Simulation summary

CF4 adsorbed on a β-Si3N4(0001) surface terminated with 6.0 OH nm⁻² and 6.0 NH nm⁻², molecular adsorption, coverage 0.67 nm⁻² by r2SCAN+rVV10 (remark: the surface is metastable, as it has a lower form) → closest-contact distance between adsorbate F and surface H atoms not bonded to each other 2.44 Å, largest change in C–F bond distance upon adsorption 0.013 Å